DFT-r2SCAN run on Ba3Ni4In4 [I-43m, no. 217] finished: absolute value of eQV_zz/h at the nickel nucleus = 1.53 MHz, Ni NQR frequency ν_NQR (highest line) = 0.765 MHz, Vzz(In) = -18.5 ×10²¹ V/m², quadrupole asymmetry parameter for indium = 0.00, absolute value of eQV_zz/h at the indium nucleus = 345 MHz, In NQR frequency ν_NQR (highest line) = 57.5 MHz
DFT-r2SCAN run on La2Pd3Zn4Al [P-4m2, no. 115] finished: mean atomic volume = 19.4 A^3/atom